PBEsol run on iridium (space group No. 225), silicon as a solute on the (111) face, surface: vicinal (332) (unreconstructed), step: B (close-packed, triangular microfacet), terrace width: 12.5 Å, line density: 1 Si/8.1 Å of step, site: substitutional Si_Ir (top layer, mid-terrace) (remark: converged only to about 0.04 eV) finished: change in work function (Φ − Φ_clean) = -0.06 eV
PBEsol run on rhodium (space group No. 225), molybdenum as a solute on the (111) face, Mo adsorbed at a threefold hcp site on the terrace, one every 8.0 Å along the step direction, unreconstructed (332) vicinal with 12.3 Å wide terraces and close-packed type-B steps (triangular microfacets) (remark: converged only to about 0.04 eV) finished: change in work function (Φ − Φ_clean) = -0.60 eV
PBEsol run on Cu (space group Fm-3m), solute Pb on the (111) surface, unreconstructed, with the A step (close-packed, with a square microfacet), on the vicinal (557) surface with terraces 12.4 Å wide, one Pb per 7.6 Å of step, with Pb in place of a top-layer Cu atom at the step's foot (remark: converged only to about 0.04 eV) finished: change in work function (Φ − Φ_clean) = -0.04 eV
PBEsol run on ruthenium (space group No. 194), tungsten as a solute on the (0001) face, one W adatom for each 8.1 Å of step, occupying an hcp hollow on the terrace, with the square-microfaceted close-packed A step, on a non-reconstructed (01-19) vicinal face whose terraces average 10.5 Å across and are bounded alternately by A and B steps (remark: converged only to about 0.04 eV) finished: change in work function (Φ − Φ_clean) = -0.29 eV
PBEsol run on Al (space group Fm-3m), adsorbed atomic O on the (111) surface, unreconstructed, with the B step (close-packed, with a triangular microfacet), on the vicinal (332) surface with terraces 13.1 Å wide, one O per 8.5 Å of step, with O at the step, bonded to 2 Al of the step's edge and 1 Al of the step's foot (remark: converged only to about 0.04 eV) finished: change in work function (Φ − Φ_clean) = -0.06 eV